| compound | symmetry | case | theory | result |
|---|---|---|---|---|
| Cs$_3$K$_2$AuSb$_2$ | R$\bar{3}$m, rhombohedral | - | HSE06 hybrid DFT | density 4.532 g/cc; ⟨d$_{NN}$⟩ 3.341 angstrom; a 6.284 angstrom; c 29.49 angstrom; Sb-site bond distance averaged over the first neighbor shell 2.674 angstrom |
| Sr$_3$LiPd$_3$ | Cmcm, orthorhombic | +5.4% shear strain between [010] and [100] | SevenNet-l3i5 (machine-learned potential) | E$_{strained}$ − E$_{unstrained}$ 4.077 meV atom⁻¹; τ 0.929 GPa |